Formula & Symmetry & Case & Method & ΔEf [eV] \\
\hline
Si7Sn & Cmm2, orthorhombic & neutral silicon vacancy defect (Vac(Si)) (site 2 of 5), 24-atom host supercell, Sn-rich regime & DFT-PBEsol & 2.12 \\
MgSc7 & P-6m2 & neutral Sc vacancy (site 2 of 3), 24-atom cell, Sc-rich & SevenNet-l3i5 (machine-learned potential) & 1.65 \\